First-principles data

compound & symmetry & case & method & remark & result & observed \\
\hline
RuNi3 & Pm-3m & - & r²SCAN & doubtful & average v_F 2.538 10⁵ m/s & - \\
tetragonal AlRh₆Zr & P4/mmm & - & r²SCAN & - & cell parameter a 5.489 Å; length of lattice vector c 3.847 Å; density ρ 10.54 g/cm³; average nearest-neighbor distance 2.683 Å; minimum distance from Rh to its nearest neighbors 2.643 Å; largest Rh–ligand distance in the first coordination shell 2.847 Å & - \\
Au2GeSe3 & Cmc21 & - & GGA-PBEsol & - & formation enthalpy -0.1 eV/atom & - \\
tetragonal Ge₃SnSe₂Te₂ & P4mm & - & MS0 & - & hole eff. mass (directional harmonic avg.) 0.060 m0 & - \\
triclinic ZnCd₃MgS₃Se₂ & P1 & P1 ordering, 45% unlike pairs & GGA-PBEsol & doubtful: it relaxed to a cell whose proportions differ from the given one's by over 8% & total energy with respect to the Cm configuration with 37% unlike-atom pairs -8.664 meV/atom & - \\
rhombohedral CoInS₂ & R3̄m & - & r²SCAN & - & θ_D from elastic constants 311.1 K & - \\
Zn4SSe3 & Pmc21 & - & HSE & - & theoretical VBM–CBM gap 2.6 eV & - \\
trigonal Mg₈SSe₇ & P3m1 & -3% equibiaxial strain in (0001) & HSE & - & out-of-plane strain normal to (0001) 2.726 % & - \\
tetragonal Al₂Ga₂InP₅ & I4̄m2 & -3% equibiaxial strain in (001) & GFN1-xTB (tight binding) & - & strain energy 13.18 meV/atom; average in-plane stress (tensile positive) -3.214 GPa & - \\
tetragonal Ag₃PO₄ & I4̄2m & - & r²SCAN & - & cell parameter a 4.869 Å; length of lattice vector c 9.633 Å; density ρ 6.086 g/cm³; average nearest-neighbor distance 1.844 Å & Ag3PO4 (cubic, P-43n): density = 6.37 g/cm³ (298 K) \\
rhombohedral RuLiC₂O₆ & R3̄ & - & rMS-RPBEl & - & maximum local spin moment 0.843 μB & - \\
Sc2Fe3CoSi4 & Pma2 & - & GGA-PBE & - & formation enthalpy -0.7 eV/atom & - \\